Simulation summary

formula, space group, system, method, remark, highest zone-center phonon frequency [cm⁻¹]
Mg2HfZn3, P4/mmm, -, PET-MAD-S 1.6 (machine-learned potential), without LO-TO splitting, 243
BaRu2Sb2, I4/mmm, -, PET-OMat-S (machine-learned potential), without LO-TO splitting, 230
Cs2TlInCl4, P2/m, -, r2SCAN meta-GGA, without LO-TO splitting, 142
BaSrLa4Mg2O10, I422, -, r2SCAN+D3(BJ)-ATM, without LO-TO splitting, 644
HfPdAl2, P4/mmm, -, rev-vdW-DF2, without LO-TO splitting, 320
Sr2AgO2Br, R-3m, -, r2SCAN meta-GGA, without LO-TO splitting, 537
Sc3InAlN5, Imm2, -, PBE0, without LO-TO splitting, 711
TiCu2Al, Fm-3m, +3% uniaxial strain along [110], DFT (PBEsol), without LO-TO splitting, 305
MgCd2ZnTe4, I-4, -, PET-MAD-S 1.6 (machine-learned potential), without LO-TO splitting, 257
B4P3Sb, Amm2, uniaxial strain ε = +1.5% along [001], DFT (PBEsol), without LO-TO splitting, 782
AgTaCl6, R-3, -, PET-OMAD-S+D3(BJ) (machine-learned potential), without LO-TO splitting, 374
MgHg2Te3, P3m1, -, DFT (PBEsol), without LO-TO splitting, 246
CaLaTi2O6, R32, -, SevenNet-l3i5 (machine-learned potential), without LO-TO splitting, 628
ScZrNi2, P4/mmm, -, MACE-MPA-0 (machine-learned potential), without LO-TO splitting, 204
Cu3AgCl4, I-42m, under biaxial strain of +1.6% in the (001) plane, MACE-MPA-0+D3(BJ) (machine-learned potential), without LO-TO splitting, 235
TaNi5, Cmmm, -, HISS, without LO-TO splitting, 274